First-principles data

| Crystal | Case | Functional | Remark | Result |
|---|---|---|---|---|
| (111)-oriented bixbyite In2O3 with a bare surface | surface In atom (bonded to 6 O; 1.1 Å below the surface's top heavy atom; one of 3 alike) | r2SCAN+rVV10 | - | length of the shortest indium–oxygen bond 2.14 Å; largest bond length d(In–O) 2.36 Å |
| Gd in place of Ga at the 180° domain wall on (10-10) in wurtzite GaN | the zigzag inversion boundary IDB*, charge 0, one defect per 99 Å² of wall | r2SCAN on r2SCAN+rVV10 geometries | not checked against measurements | defect–wall interaction energy, with attraction counted as positive 0.112 eV; absolute energy difference between the two domains 0.000 eV |